Simulation summary

1. F₂ adsorbate on a clean GaN(101̄0) substrate, coverage 1.01 per nm², reacted: split into 2 × F (on Ga), 1 F-F bond opened: r²SCAN+rVV10 (remark: not checked against measurements) reactive adsorption energy from the gas (negative if exothermic) -5.94 eV
2. CoCp2 adsorbed on bare β-Ga2O3(010), coverage 0.73 per nm², reacted: split into CoC5H5 (on O) and C5H5 (on Ga), 5 Co-C bonds opened: ωB97M-V//r²SCAN+rVV10 (remark: not checked against measurements; the surface is metastable, as it has a lower form; other products may be lower) reactive adsorption energy from the gas (negative if exothermic) -2.44 eV
3. SiMe2Cl2 adsorbed on bare monoclinic HfO2(-111), coverage 0.76 per nm², reacted: split into SiC2H6Cl (on Hf and O) and Cl (on Hf), 1 Si-Cl bond opened: RPBE-D3//r²SCAN+rVV10 (remark: not checked against measurements; other products may be lower) reactive adsorption energy from the gas (negative if exothermic) -2.13 eV
4. ZnEt2 adsorbed on fluorinated α-Al2O3(1-102), with 8.2 terminal F and 8.2 bridging F per nm², coverage 0.82 per nm², reacted: split into ZnC2H5 (on F) and C2H5 (on Al), 1 Zn-C bond opened: ωB97M-V//r²SCAN+rVV10 (remark: not checked against measurements; the surface is metastable, as it has a lower form; other products may be lower) reactive adsorption energy from the gas (negative if exothermic) -2.50 eV